Calculated properties

formula; symmetry; case; method; result
orthorhombic yttrium tantalum sulfide Y3TaS7; Cmcm; -; HSE06 hybrid DFT; theoretical Eg (direct) 1.607 eV
monoclinic DyIBr; P2_1/m; in the LaIBr lattice; HSE06+D3(BJ); magnetic moment 1.3 Bohr magnetons per atom
tetragonal La2Li3AlSn4 intermetallic; P-4m2; -; PET-OMAD-S (machine-learned potential); bulk modulus B 50 GPa
monoclinic MnFeCo16 intermetallic; C2/m; -; DFT (PBEsol); magnetic moment 1.7 Bohr magnetons per atom